DFT results

BSE on r2SCAN gives Be2TeS in I-42d a beryllium K-edge XANES linear dichroic signal of 1.48 Mb and a BSE core-exciton binding energy of the first Be K-edge peak of 0.0 eV.